| Compound | Space group | Case | Functional | Remark | Result |
|---|---|---|---|---|---|
| RbRuCl6 | R-3m | - | evGW0@r2SCAN | - | theoretical largest gap near EF 3.109 eV; theoretical electronic gap between occupied and empty levels 3.109 eV |
| BeGeN2(110) surface | I-42d | 8.9 Å thin film | OFR2 | - | EA 3.7 eV |
| HfCrAl6 | P4/mmm | - | PBEsol+DMFT | - | maximum dynamically screened moment of a d shell in the paramagnetic state 1.991 μB; instantaneous d-shell moment (maximum over sites) 2.696 μB |
| ordered In0.375Ga0.5Al0.125Sb | Pm | neutral Ga-on-In antisite (Ga(In)) (site 2 of 3), calculated in a cell of 32 atoms | HSE | - | theoretical largest gap near EF 0.449 eV; theoretical electronic gap between occupied and empty levels 0.449 eV |
| NbIrCo | P63/mmc | - | SevenNet-0 (machine-learned potential) | - | elastic stiffness c11 212.8 GPa; elastic stiffness c12 255.4 GPa; elastic stiffness c13 171.2 GPa; elastic stiffness c33 321.7 GPa; elastic stiffness c44 10.91 GPa |
| Co6Mg3AlSi2 | Immm | - | r2SCAN+rVV10 | - | average DOS within approximately ±0.4 eV of the Fermi level 0.289 states/eV per atom; Co2MgSi–Co2MgAl mixing energy (Fm-3m endmembers as reference) -23.50 meV per atom |
| Pt3Ag7 | Pmm2 | (110) surface, 9.2 Å film | HSE | doubtful | average DOS within approximately ±0.2 eV of the Fermi level 0.283 states/eV per atom |
| ZrTi5C6 | P-3m1 | neutral vacant Ti site (Va(Ti)) (site 3 of 3), calculated in a cell of 48 atoms | HSE | doubtful: the cell's symmetry or starting geometry may have kept it from a lower structure | average DOS within approximately ±0.4 eV of the Fermi level 0.184 states/eV per atom |
| AlB6P5As2 | Cm | neutral Al-on-P antisite (Al(P)) (site 2 of 5), calculated in a cell of 42 atoms | r2SCAN-L | - | average DOS within approximately ±0.4 eV of the Fermi level 0.093 states/eV per atom |
| Li2SeI6 | R-3 | 2D slab, 3-layer | PBEsol+D3(BJ) | - | VBM depth below vacuum 6.2 eV |
| ZnCu3Sn3SiP8 | C2 | - | PET-MAD-S 1.6 (machine-learned potential) | - | heat of formation -0.1 eV/atom |
| In4BiP3 | Imma | - | GGA-PBEsol | - | theoretical Eg 0.0 eV |
| TaMo(110) surface | I4/mmm | 14.4 Å thin film | GGA-PBEsol | - | surface energy σ 3.6 J m⁻² |
| CdHgAsBr | Pmma | - | HSE06+D3 | - | unit-cell edge length a 11.02 Å; lattice parameter b 4.688 Å; lattice constant c 9.778 Å; theoretical density 6.151 g/cm³; mean nearest-neighbour (NN) spacing 2.593 Å; mean interlayer distance 9.778 Å |
| Ti5FeN6(010) surface | C2/m | 8.9 Å thin film | GGA-PBEsol | not the ground state | net magnetization 0.3 Bohr magnetons per atom |
| Cu2ZnSiS2Te2 | C2 | - | GW (G0W0 from r2SCAN) | - | theoretical largest gap near EF 1.549 eV; theoretical electronic gap between occupied and empty levels 1.549 eV |
| VNi3(100) surface | Pmmn | 8.1 Å thin film | r2SCAN+rVV10 | - | surface energy σ 2.8 J m⁻² |
| NbSiSb(101) surface | P4/nmm | 6.6 Å thin film | PET-MAD-S 1.6 (machine-learned potential) | - | surface energy σ 1.7 J m⁻² |
| Ti4WCo3 | P4/mmm | - | EAM (force field) | - | V/N 15 Å3/atom |
| LaPt6Ga4 | P-6m2 | Hg-for-Ga substitution (Hg(Ga)) (9-fold site), 1-in-12 replacement | r2SCAN+SOC | - | average DOS within approximately ±0.4 eV of the Fermi level 0.395 states/eV per atom |
| MgBiO3(11-20) surface | R-3 | 8.4 Å thin film | HSE | - | mean nearest-neighbour (NN) spacing 2.009 Å; film thickness (nucleus to nucleus) 7.187 Å; minimum interatomic distance 1.922 Å |
| Ca5Hg3 | Fmmm | Ga-for-Hg substitution (Ga(Hg)) (9-fold site), 1-in-12 replacement | AM05 | - | average DOS within approximately ±0.4 eV of the Fermi level 0.871 states/eV per atom |
| Pt3Sb2(110) surface | Ibam | 16.7 Å thin film | HSE | - | workfunction 4.7 eV |
| Fe5Co7 | P3m1 | Ru-for-Fe substitution (Ru(Fe)) (site 5 of 5), 20% Ru-doped | LDA | doubtful | average DOS within approximately ±0.4 eV of the Fermi level 1.567 states/eV per atom; DOS spin polarization near EF 2.90 %; cell spin magnetic moment 9.825 μB; largest local spin magnetic moment μ_spin 1.849 μB |
| Sr2Pd2Zn3 | C2/m | - | HSEsol | - | theoretical Eg 0.0 eV |
| V7Ru(100) surface | I4/mmm | 6.3 Å thin film | r²SCAN | - | surface energy σ 2.9 J m⁻² |
| BaAgSeF | P4/nmm | (100) surface, 4.3 Å film | r2SCAN+SOC | doubtful: it includes the strain energy of another functional's geometry | surface energy σ 0.6 J m⁻² |
| MgZrPtAg | F-43m | - | r2SCAN+SOC | doubtful: it includes the strain energy of another functional's geometry | heat of formation -0.6 eV/atom |
| Y5PtZn4(101) surface | P4/mmm | 10.4 Å thin film | GGA-PBEsol | - | surface energy σ 1.4 J m⁻² |
| HfTiSi2 | C2 | - | GGA-PBEsol | - | incompressibility 157 GPa |
| LaPd2F8 | C2/m | - | mBEEF | doubtful: a missing or small moment may come from starting with too little spin, or none | average DOS within approximately ±0.4 eV of the Fermi level 0.231 states/eV per atom |
| LaZnAl | Pnma | - | SevenNet-l3i5 (machine-learned potential) | - | heat of formation -0.5 eV/atom |